Compound  Symmetry  System  Theory  Result  experiment
(102)-oriented AlHg2CuS4 surface  I-4, tetragonal  -  r²SCAN  surface energy γ 0.44 J m⁻²  -
GaAg4  P21/m, monoclinic  -  r²SCAN  bulk elastic modulus 100 GPa  -
Ag4Mg4Ba5  I4/m, tetragonal  -  r²SCAN  net spin moment 0.00 μB/atom  -
ZnTe  -  -  DD-RSH-CAM with spin-orbit coupling  calculated band gap Eg 2.32 eV  band gap = 2.26 eV (298 K)
Sn3GaCa4  Pmm2, orthorhombic  -  r²SCAN  bulk elastic modulus 42 GPa  -
CdIn2GeN4  Pmn21  -  HSE  calculated minimum direct energy gap 1.42 eV  -
Y2PdSb2  P63mc  -  r2SCAN+rVV10  hyperbolic bandwidth 0.00 eV; CIELAB chroma C*ab 4; CIE 1976 lightness (L*) 73.1; redness (a*) 1; CIELAB b* 4; solar-weighted absorptance of a planar surface 53 %  -
SrRhBi  Pnma  -  r2SCAN+rVV10  net spin moment 0.00 μB/atom  -
Ni3Fe2(SeO3)6·2H2O  P-1, triclinic  -  Meep, on r2SCAN+U with the gap of HSE06  WGP ER (λ = 193 nm) 22.0 dB; optical transmission through the wire-grid polarizer (WGP) at 193 nm 33 %  -
BaAgZn  P63/mmc  (0001) surface  r²SCAN  surface energy γ 0.62 J m⁻²  -
GaZn2AgSe4  I-42m, tetragonal  -  r2SCAN+rVV10  bulk elastic modulus 65 GPa  -
Nb4BeC2  Cmcm  -  r²SCAN  mean atomic volume 13.1 A^3/atom  -
(010)-oriented InYTe3 surface  Ama2, orthorhombic  -  r²SCAN  valence band maximum below the vacuum level 5.75 eV  -
ordered Zr0.25Ti0.75N  Cmmm, orthorhombic  -  r²SCAN  shear modulus 183 GPa; E-modulus 451 GPa  -
(0001)-oriented Al2S3 surface  R-3c, rhombohedral  -  r²SCAN  surface energy γ 0.31 J m⁻²  -
ilmenite-type MgGeO3  R-3, rhombohedral  -  r2SCAN+rVV10  net spin moment 0.00 μB/atom  -
Sc5Te3  P63/mcm, hexagonal  -  r2SCAN+rVV10  mass density 5.60 g/cm³; energy above the convex hull of competing phases 102 meV/atom; atomisation energy per atom 4.50 eV per atom; density of states at the Fermi energy 0.55 per eV per atom  -
Zn3AuSr4  P4/mmm, tetragonal  -  r2SCAN, harmonic  one-dimensional root-mean-square displacement of zinc at 298 K from r2SCAN 0.150 angstrom  -
Ti4BN2  Cmcm  spin-orbit: if heavy  r2SCAN with the coupling to phonons  Sommerfeld coefficient γ (r2SCAN, SOC-corrected where applicable) 9.57 mJ/(mol K²)  -
SrZn2O3  Immm  -  r2SCANh  mean atomic volume 12.2 A^3/atom  -
Sn2TeS  P21/m  -  r²SCAN  enthalpy of formation -0.34 eV per atom  -
Ag3TaSe4  P-43m  -  r2SCAN+rVV10  net spin moment 0.00 μB/atom  -
Y4O4S3  Amm2  -  r²SCAN  maximum directional lattice thermal conductivity at room temperature from the Boltzmann transport equation with r2SCAN 9.61 W m⁻¹ K⁻¹  -
ordered CdTe0.2S0.8  I-4, tetragonal  temperature: 300  r2SCAN+rVV10  maximum directional lattice thermal conductivity at room temperature from the Boltzmann transport equation with r2SCAN 5.00 W m⁻¹ K⁻¹; mean κ_lat at room temperature with no phonon–isotope scattering (r2SCAN phonon BTE) 4.79 W m⁻¹ K⁻¹; four-phonon contribution to the total scattering rate of heat-carrying phonons at room temperature (BTE, r2SCAN) 21.8 %; phonon mean free path at 50% cumulative lattice thermal conductivity at room temperature (BTE, r2SCAN) 145.0 nm; κ_lat along the a axis at room temperature from the phonon Boltzmann equation in r2SCAN 5.00 W m⁻¹ K⁻¹; lattice thermal conductivity along the b axis at room temperature (BTE, r2SCAN) 5.00 W m⁻¹ K⁻¹  -